* monoclinic CaFe2I6 (C2/m, no. 12): HSE06 net moment 0.89 μB/atom
* cubic CaMnCr4Se8 (F-43m, no. 216), uniaxial strain ε = -1% along [111]: HSE06 net moment 1.21 μB/atom
* trigonal W2V2SSe7 (P3m1, no. 156): LDA net moment 0.13 μB/atom
* cubic CrRu (Pm-3m, no. 221): WC net moment 0.89 μB/atom
* FePt2Hg (P4/mmm): r²SCAN+rVV10 net moment 0.99 μB/atom
* cubic NbMn4In (F-43m, no. 216): MS-B86bl net moment 0.69 μB/atom
* cubic ZrRuFePb (F-43m, no. 216), constrained to the ZrRuFeSn lattice: HLE17 net moment 0.29 μB/atom
* cubic TaMoCo4 (F-43m, no. 216), constrained to the HfMoCo4 lattice: HSE06 net moment 1.34 μB/atom
* RuCo2Ag (P3m1), at 9 GPa: OFR2 net moment 0.76 μB/atom
* cubic manganese hexafluorozirconate, -1% (001) biaxial strain: PBE0 net moment 0.62 μB/atom
* orthorhombic ZrCoNiGa (Imm2, no. 44): r2SCAN net moment 0.50 μB/atom
* orthorhombic copper germanate (Pmma, no. 51), +0.5% (001) biaxial strain: r²SCAN+rVV10 (remark: not the ground state) net moment 0.20 μB/atom
* VSeTe (C2/m): PBEsol+SOC net moment 0.17 μB/atom
* cubic VPt (Pm-3m, no. 221): r2SCAN net moment 1.34 μB/atom
* tetragonal MnPb2 (I4/mcm, no. 140), +3% shear deformation between [110] and [001]: PBEsol net moment 0.00 μB/atom
* CoPd2Al3 (P4/mmm): BEEF-vdW net moment 0.08 μB/atom
* CuAu-I-type PtMn, under uniaxial strain of +1.6% in the [001] direction, other dimensions fixed: MVS net moment 0.00 μB/atom
* rhombohedral TaMo2CrO6 (R3, no. 146): PBEsol+SOC (remark: doubtful) net moment 0.08 μB/atom
* tetragonal Ni3Fe (I4/mmm, no. 139): PBEsol net moment 1.12 μB/atom; vs observed: Ni3Fe (Cu3Au type, Pm-3m): saturation moment per atom = 1.2 μB (0 K, ordered state)
* MnGa2Se4 (I-4): B3LYP net moment 0.71 μB/atom
* monoclinic CoGe2I6 (C2/m, no. 12): PBEsol net moment 0.33 μB/atom
* rhombohedral RbReCl6 (R-3, no. 148), -1% (10-10) biaxial strain: PBEsol net moment 0.25 μB/atom
* orthorhombic MnPd (Cmmm, no. 65): vdW-DF2 (remark: not the ground state) net moment 2.07 μB/atom
* FeAuF6 (R-3), +1.6% biaxial strain in the (10-10) plane: r²SCAN+rVV10 net moment 0.38 μB/atom
* rhombohedral Mn5Si (R32, no. 155): WC net moment 0.21 μB/atom
* rhombohedral Zr2CrFe3 (R-3m, no. 166): HSE06 (remark: not the ground state) net moment 1.52 μB/atom
* triclinic Co3Nb2O8 (P-1, no. 2): HSE12s net moment 0.69 μB/atom
* 1T-vanadium ditelluride (P-3m1, no. 164): LDA net moment 0.28 μB/atom
* trigonal TiReSeTe3 (P3m1, no. 156): SOGGA (remark: doubtful) net moment 0.02 μB/atom
* tetragonal CrRh4 (I4/m, no. 87): rev-vdW-DF2 net moment 0.31 μB/atom
* tetragonal Rh2MnAl (P4/mmm, no. 123): MS2 net moment 1.04 μB/atom
* L12 Ni3Co (Pm-3m, no. 221): HSE06 net moment 1.04 μB/atom; vs observed: Ni3Co (Fm-3m): saturation moment per atom = 0.9 μB (extrapolated to 0 K and infinite field, magnetic induction)